gaseous MgCp(OSiMe3)⁻, doublet, anion of: (cyclopentadienyl)(trimethylsiloxo)magnesium by ωB97X-D3(BJ) => Hirshfeld charge of the magnesium atom 0.16 e, Hirshfeld charge of the cyclopentadienyl ligand -0.55 e, q_Hirshfeld(OSiMe3) -0.61 e, Hirshfeld spin population ρ_spin(Mg) 0.77, Cp spin population (Hirshfeld) 0.16, Hirshfeld spin on OTMS 0.07
PtCoO2 [R-3m], delafossite structure, in shear on (0001) along [01-10], other stresses relaxed by DFT-r2SCAN => shortest interatomic distance d(Pt–O) at the highest stress for pairs that were neighbours before straining 2.16 Å, d_max(Pt–O) at peak stress over pairs that are neighbors at zero strain 2.16 Å, shortest interatomic distance d(Co–O) at the highest stress for pairs that were neighbours before straining 1.88 Å, d_max(Co–O) at peak stress over pairs that are neighbors at zero strain 1.99 Å
HfS2 (P-3m1) with 11.1% of the Hf sites occupied by Ta (1.7×10²¹ cm⁻³), layered bulk, periodic dopants (q = 0), undoped r2SCAN+rVV10 cell, w/o SOC by r2SCAN on r2SCAN+rVV10 geometries (remark: not checked against measurements) => mean energy of the majority-spin Ta d level in the conduction band above the valence band edge 1.46 eV, majority-spin conduction-band Ta d level, bottom relative to E_VBM 1.11 eV, top of the Ta d level for majority spin inside the conduction band, VBM-referenced 1.77 eV, filling of the majority-spin Ta d level in the conduction band 28 %, tantalum share of the majority-spin Ta d band in the conduction band 48 %
grain boundary diffusion of Ca along the Σ5 (210)[001] symmetric tilt grain boundary in fcc Rh by RPBE (remark: the same calculation in r2SCAN missed its lab check) => segregation energy from the Rh lattice interior, most stable bulk site as reference (negative = stable segregation) -1.93 eV
otherwise hydrogen-terminated Si(110) surface, band of the Ge-H stretch of GeH bonded to Ge and two Si (one mode per cell) at the reacting site after the step AsH3(g) → AsH2* + H* (at two bonded surface atoms (bare Ge and bare Ge)), 1.3 nm² surface cell by r2SCAN+rVV10 (remark: not checked against measurements; the product may have lower forms) => IR band intensity per simulation cell (electric field along the surface normal) 11 km/mol
MoOF4* → MoF4* + O* on Mo(110) precovered with 10.7 Si/nm², supercell area of 1.12 nm² by optB88-vdW//rev-vdW-DF2 (remark: the same calculation in rev-vdW-DF2 missed its lab check on clean surfaces' barriers; the path may rise further; only an estimate, as no saddle converged; further bonds break past the saddle) => E_a from the adsorbed reactant 0.29 eV, TS energy vs. gas-phase reactant -0.67 eV
the reaction Ir(CH2CHCH2)3* → Ir(CH2CHCH2)2(CH2CCH2)* + H* on Ir(111) precovered with 3.1 CH2CHCH2 per nm², 1.61 nm² cell by harmonic transition-state theory on rev-vdW-DF2 (remark: this method missed its lab check on clean surfaces' barriers; may be too fast, as any rise to the separated fragments isn't counted) => log10 of the rate constant of the forward reaction in s⁻¹ at 200 °C 7.6, log10 of the rate constant of the forward reaction in s⁻¹ at 300 °C 8.7, log10 of the rate constant of the forward reaction in s⁻¹ at 400 °C 9.5
AlSb [F-43m, no. 216], sheared along [1-10] on (111), cell otherwise free to relax by HSE06 on r2SCAN geometries (remark: on a coarse k-mesh that may miss the band edges) => E_g at the highest stress reached with r2SCAN 0.00 eV
solid Fe(C15H19O)(C5H5) (C15H19O has SMILES c1c[cH-]c(OC2C3CC4CC(C3)CC2C4)c1), molecular crystal, SG P21/c, 4 f.u./primitive cell by r2SCAN+rVV10//rev-vdW-DF2 (remark: the same calculation in rev-vdW-DF2 missed its lab check on differences between like compounds) => sublimation energy at 0 K without ZPE 138.5 kJ mol⁻¹, ΔH_sub(298 K) estimated as ΔE_static − 2RT 133.5 kJ mol⁻¹
WSi2 [I4/mmm, no. 139], Be replacing Si (Be(Si)), Δμ_i ≤ 0 and vacancy E_f ≥ 0 as the only bounds on the rich limits, no limits from other compounds by RPBE on r2SCAN geometries (remark: not checked against measurements; may not be converged with the cell's size) => defect formation energy of dissolved Be, W-rich chemical potentials, bulk Be reference -0.31 eV, defect formation energy of dissolved Be, Si-rich chemical potentials, bulk Be reference 0.14 eV
Li on Ta's site in amorphous Cu50Ta50, mean over sites by DFT-r2SCAN (remark: a learned potential made the glass) => atoms-in-molecules (AIM) charge on Li 0.83 e, Bader volume of Li 3.1 Å3, magnetic moment of the lithium atom, m(Li) 0 μ_B, nearest-neighbour distance from Li 2.45 Å
amorphous In-Ga-Zn-O (In:Ga:Zn = 2:1:1), O atom (bonded to 1 In and 2 Ga; 2.61 Å from the defect) at an O vacancy (charge 0; the missing O was bonded to 1 In and 2 Ga; nearest metals In at 1.6 Å, Ga at 1.7 Å, Ga at 2.2 Å, Zn at 3.4 Å and Zn at 3.5 Å) by DFT-r2SCAN (remark: not checked against measurements; a learned potential made the glass; with the core hole its sign may differ) => O 1s binding energy shift without final-state effects, relative to the O average in the defect-free film 0.56 eV, defect-induced initial-state shift in the O 1s binding energy of the same atom 0.31 eV
amorphous In-Ga-Zn-O (In:Ga:Zn = 1:4:1), Ga atom (bonded to 5 O; 3.58 Å from the defect) at an O vacancy with one H 2.6 Å away (charge -1; as H on metal; the missing O was bonded to 1 In and 2 Ga; the metals nearest to the vacant site are Ga at 1.4 Å, In at 1.9 Å, Ga at 2.1 Å, Zn at 3.1 Å and Ga at 3.4 Å) by DFT-r2SCAN (remark: not checked against measurements; a learned potential made the glass; metals trap two of the electrons, and in HSE06 such forms are almost never as stable as charge +1; without the cell's charged background, about 0.2 eV higher per unit of positive charge; with the core hole its sign may differ) => Ga 1s binding energy shift without final-state effects, relative to the Ga average in the defect-free film 0.00 eV, defect-induced initial-state shift in the Ga 1s binding energy of the same atom -0.06 eV
monoclinic ZrO2 [P21/c], Y on Zr's site, charge 0, spin 1/2, about C1 symmetry, nucleus: O with 3 Zr at 2.05 to 2.17 Å, 2.77 Å from the atom with the most spin by r2SCAN on HSE06 geometries (remark: a lower, rearranged state exists; in a test radical the isotropic part was over 25% off the all-electron value) => ¹⁷O isotropic hyperfine coupling constant -13.5 MHz, anisotropic ¹⁷O hyperfine coupling constant b (A∥ = a + 2b) -12.8 MHz
one Cs atom on free-standing monolayer GaS with one S vacancy in the upper face by RPBE on r2SCAN+rVV10 geometries (remark: the same calculation in r2SCAN+rVV10 missed its lab check) => −ΔE_ads at the most stable site, relative to the free atom 1.88 eV, energy at the penetration transition state, referenced to the free atom 3.29 eV, energy change from an adatom on the pristine sheet to the most stable site -0.94 eV, transition-state energy for passing through the sheet, relative to an adatom on the pristine sheet 4.23 eV
c-BN, Si–vacancy complex (Si(B)–V(N)), charge 0, spin 1, about C3v symmetry, nucleus: N with 3 B at 1.55 to 1.57 Å and 1 Si at 1.85 Å, 1.85 Å from the atom with the most spin, mean of 3 alike by r2SCAN on HSE06 geometries (remark: in a test radical the isotropic part was over 25% off the all-electron value) => isotropic hyperfine parameter A_iso of ¹⁴N 7.01 MHz, ¹⁴N dipolar HFCC A_dip (A∥ = A_iso + 2A_dip) 1.04 MHz
GaAs, Au interstitial (Au(i)), M_tot = 1 μ_B at q = 0, M_tot = 0 μ_B at q = -1, metastable state at q = -1 by DD-r2SCAN + one-dimensional multiphonon theory with HSE06 coupling (remark: one charge is never the lowest (negative U); such values missed their lab check badly, and real capture can be far faster) => direct NMP electron capture cross section, 300 K, charge state 0 4.9e-15 cm²
cubic Y2O3, Si–vacancy complex (Si(Y)–V(O)), charge +2, spin 1/2, on the Y site with 6 O at a mean 2.28 Å, about C1 symmetry, nucleus: O with 4 Y at 2.19 to 2.34 Å, 2.19 Å from the atom with the most spin by r2SCAN on HSE06 geometries (remark: the sign means little, as η is near 1) => e²qQ/h for ¹⁷O -0.82 MHz
MoH(O)2Br + H2 → MoH2(O)2 + HBr (gas-phase protonolysis) by collision-limit rate theory on r2SCAN-D4//ωB97X-D3(BJ) (remark: the same calculation in ωB97M-V missed its lab check on rates; no saddle was found, and the real rate may be far lower) => decadic logarithm of an upper limit on the reaction rate constant in cm³ per molecule per second at 100 °C in the high-pressure limit -30.2, decadic logarithm of an upper limit on the reaction rate constant in cm³ per molecule per second at 200 °C in the high-pressure limit -25.6, decadic logarithm of an upper limit on the reaction rate constant in cm³ per molecule per second at 300 °C in the high-pressure limit -22.6, decadic logarithm of an upper limit on the reaction rate constant in cm³ per molecule per second at 400 °C in the high-pressure limit -20.6
rhombohedral BaTiO3 [R3m], Mg on Ba's site, with the pure elements as reservoirs by r2SCAN with HSE06 band edges (remark: not checked against measurements) => midgap formation energy 2.69 eV, energetically most favorable charge state, Fermi level halfway between VBM and CBM 0.00 e
clean GaSb(110), etch step (*Sb)2(*SbH)GaBr → the surface without it + GaBr(g) (GaBr leaving; once the site has reacted with 1 HBr), 1.58 nm² supercell by r2SCAN+rVV10 (remark: it's only for a move to another site; the saddle may be that of another motion) => Ga–Sb separation at the saddle point (shortest of 3 bonds broken in the reaction) 2.92 Å, length of the longest of 3 scissile Ga-Sb bonds in the transition-state geometry 5.09 Å, lower bound on ν‡, the imaginary frequency at the saddle point 83 cm^-1
cubic rocksalt (B1) AlN with magnesium and zirconium substituting 25% and 25% of the cations, respectively, zero external stress, random alloy modelled by one Al24Mg12Zr12N48 SQS by DFT (LDA) (remark: the same calculation in r2SCAN+rVV10 missed its lab check) => energy referenced to the wurtzite polymorph 35.1 meV per formula unit
monoclinic HfO2, S–F complex (S(O)–F(i)), minimum-energy configuration at every charge state by DD-r2SCAN (remark: not checked against measurements) => lowest principal value of the force dipole tensor at defect charge q = -1, Fermi level at the top of the valence band (positive when it dilates the crystal) 5.7 eV, intermediate principal double-force moment of the defect (elastic dipole, positive = expansive), charge -1, Fermi level at the top of the valence band 13.8 eV, largest principal value of the elastic dipole tensor in charge state -1 with the Fermi level at the VBM (positive for lattice expansion) 22.8 eV
amorphous-phase Ga2O3, Ga atom (with a share of the trapped electrons; neighbours O at 1.88, 1.90, 2.06 and 2.08 Å; nearest metal Ga at 2.41 Å; 3.46 Å from the defect) at interstitial H (charge -1; as a hydroxyl; nearest metals Ga at 2.4 Å, Ga at 2.6 Å, Ga at 2.6 Å, Ga at 2.7 Å and Ga at 2.8 Å) by HSE06 ΔSCF on r2SCAN geometries (remark: not checked against measurements; a learned potential made the glass; metals trap two of the electrons; includes a lasting rearrangement of the glass; without the cell's charged background, about 0.2 eV higher per unit of positive charge) => Ga 2p core-level shift (CLS) from the mean Ga binding energy in the pristine film -0.75 eV